Computed values

Crystal, Space group, System, Theory, Remark, Result
K₂CdSnS₄, "I4̄, No. 82", "(1 0 0) surface plane, 18.1 Å film", DFT (PBEsol), -, surface energy 0.24 J/m²
ordered In₀.₅Al₁.₅O₃, "Cm, No. 8", -, DFT-LDA, doubtful: it includes the strain energy of another functional's geometry, formation energy -2.90 eV per atom
ZrGe3O8, P2, -, SevenNet-l3i5 (machine-learned potential), -, bulk modulus 199 GPa
Cr₂Co₃Ni₃, "Fmmm, No. 69", -, r2SCAN meta-GGA, doubtful, formation energy 0.16 eV per atom
GeBrAt, "P3m1, No. 156", "neutral At vacancy defect, 27-atom cell", HSE06 hybrid DFT, doubtful, net spin moment of the cell 1 μB
RbSbF3Br, P-1, -, HSE06 hybrid DFT, -, calculated smallest direct gap 4.970 eV
VCr₂Mn, "I4/mmm, No. 139", -, PET-OMat-S (machine-learned potential), -, elastic constant C44 87.74 GPa; Poisson's ratio (Hill average) 0.283; longitudinal speed of sound in a polycrystal 6.921 km/s; transverse speed of sound in a polycrystal 3.810 km/s; elastic Debye temperature 556.9 K
TiHg₂Cd, "P4/mmm, No. 123", "neutral Cd vacancy defect, 32-atom cell", DFT (PBEsol), -, density of states within about 0.4 eV of the Fermi level 0.862 states/eV per atom; spin polarisation near the Fermi level -0.63 %; net spin moment of the cell 6.281 μB; largest spin moment on one atom 0.739 μB
Sr₂AlBiO₆, "I4/m, No. 87", "(1 0 0) surface plane, 8.3 Å film", EV93, -, calculated band gap 0.51 eV
Li₂HgBr₄, "P4̄2m, No. 111", "neutral Li vacancy defect, 28-atom cell", r2SCAN meta-GGA, -, mean outward shift of the defect site's first shell of neighbours -0.173 Å; largest shift of a host atom 0.218 Å
Y₃PdAl₅, "P31m, No. 157", -, TPSS, -, density of states within about 0.4 eV of the Fermi level 0.348 states/eV per atom
Y₂ZrZn₃, "P3̄m1, No. 164", "(101̄0) surface plane, 12.6 Å film", HSE06 hybrid DFT, -, calculated band gap 0.00 eV
Gd₂Cl₃ (gadolinium sesquichloride), "C2/m, No. 12", "neutral Gd vacancy defect (5-fold site), 30-atom cell", HSE06+SOC, doubtful, "net spin moment of the cell 79.47 μB; largest spin moment on one atom 6.961 μB; largest orbital moment on one atom, in size 0.008 μB"
Zr₂Pd₂Au, "Cmcm, No. 63", "(0 0 1) surface plane, 4.9 Å film", r2SCAN meta-GGA, -, surface energy 1.49 J/m²
CrIr₃, "Pm3̄m, No. 221", "(3 1 1) surface plane, 6.8 Å film", DFT (PBEsol), -, work function 4.93 eV
Mg₂RhCoSb₂, "Ibam, No. 72", -, HISS, -, net magnetic moment 0.26 μB per atom